Computed values

rev-vdW-DF2 predicts that P adsorbed on Al-terminated Al3Ti(110) (1.4 P/nm², most stable site) has a Δr_max (host atoms) of 0.28 Å and a host-lattice strain energy of 0.35 eV.
rev-vdW-DF2 predicts that interstitial B in the Mo(100) subsurface (1.3 boron atoms per nm², in the most stable of the sites lying up to 2.15 Å under the surface) (remark: a host atom moved far off its site; metastable, as a structure with a displaced host atom lies lower) has a Δr_max (host atoms) of 1.49 Å and a host-lattice strain energy of 1.61 eV.
rev-vdW-DF2 predicts that the transition state for diffusion of H into the TiN(100) surface (weakest-bound atom of a 9.8 atoms/nm² H adlayer (7 per supercell), between its preferred adsorption site and its preferred subsurface site in the top 2.15 Å, others still adsorbed) (remark: the saddle leads to a state with another adatom moved) has a magnitude of the largest host-atom displacement from all H in the simulation cell of 0.42 Å and an E_strain of the host lattice (whole cell, due to all H atoms) of 1.65 eV.
rev-vdW-DF2 gives interstitial O in the Rh(100) subsurface (3 O adatoms per cell (5.2 nm⁻²), the most weakly bound one moved to its preferred site between 2.15 and 4.3 Å deep while the rest remain adsorbed) (remark: metastable, as a structure with another adatom moved lies lower) a magnitude of the largest host-atom displacement from all O in the simulation cell of 0.72 Å and an E_strain of the host lattice (whole cell, due to all O atoms) of 1.75 eV.
rev-vdW-DF2 gives subsurface interstitial N under the Si-terminated MnP-type RhSi(011) surface (axes b < a < c, the most weakly bound atom of an adsorbed layer of 10.1 N atoms/nm² (8 per cell), with the others left on the surface, most stable site 2.15 to 4.3 Å deep) (remark: a whole plane shifted sideways, so it may depend on the slab's size; metastable, as a structure with a displaced host atom lies lower) a magnitude of the largest host-atom displacement from all N in the simulation cell of 1.45 Å and an E_strain of the host lattice (whole cell, due to all N atoms) of 9.37 eV.
rev-vdW-DF2 predicts that the transition state for diffusion of F into the Al/Ru-terminated RuAl(110) surface (the most weakly bound atom of an adsorbed layer of 5.3 F atoms/nm² (4 per cell), with the others left on the surface, between its most stable site on the surface and that up to 2.15 Å deep) has a magnitude of the largest host-atom displacement from all F in the simulation cell of 0.68 Å and an E_strain of the host lattice (whole cell, due to all F atoms) of 3.05 eV.
rev-vdW-DF2 gives the activated complex for fluorine diffusion into the (111) face of copper (weakest-bound atom of a 5.9 atoms/nm² F adlayer (3 per supercell), between its preferred adsorption site and its preferred subsurface site in the top 2.15 Å, others still adsorbed) (remark: the saddle leads to a state with another adatom moved) a magnitude of the largest host-atom displacement from all F in the simulation cell of 1.27 Å and an E_strain of the host lattice (whole cell, due to all F atoms) of 1.61 eV.
rev-vdW-DF2 gives the transition state for hydrogen diffusion into ferromagnetic nickel(100) (1.8 × 10¹⁴ H atoms/cm², between the preferred adsorption site and the preferred site up to 2.15 Å below the surface) a Δr_max (host atoms) of 0.35 Å and a host-lattice strain energy of 0.31 eV.